First-principles data

tetragonal ZrGeO4 in I41/amd, (110) slab, 7.1 Å thick film | PBEsol | E_surf: 1.15 J m-2
Mo3MnGa2C2 in P3m1, (11-20) surface, 6.0 Å film | r2SCAN | E_surf: 2.19 J m-2
tetragonal Hf4AlP in P4/mcc, (101) slab, 6.1 Å thick film | PBEsol | E_surf: 2.14 J m-2
tetragonal MgPd5Ag4 in P4/mmm, (101) slab, 6.2 Å thick film | PBEsol | E_surf: 1.62 J m-2
Sc2AlN3 in P21/m, (100) surface, 16.0 Å film | r2SCAN | E_surf: 3.77 J m-2
tetragonal TiWN in I41md, (110) slab, 7.4 Å thick film | r2SCAN | E_surf: 3.09 J m-2
SnHgS2 in P-3m1, (10-10) surface, 12.6 Å film | PBEsol | E_surf: 0.26 J m-2
tetragonal TbPd2Ge2 in I4/mmm, (100) slab, 4.2 Å thick film | r2SCAN | E_surf: 1.31 J m-2